| formula | symmetry | method | remark | result |
|---|---|---|---|---|
| rhombohedral PdCo | R-3m | PBEsol | doubtful: it includes the strain energy of another functional's geometry | E$_f$ 0.12 eV per atom |
| tetragonal Nb$_2$BiGe$_2$Sb | P4mm | PBE | - | volume per atom 20.4 Å3/atom |